Simulation summary

## V3Re2Al in P4/mmm
PET-OMat-S (machine-learned potential) results
average volume per atom: 14 Å³ per atom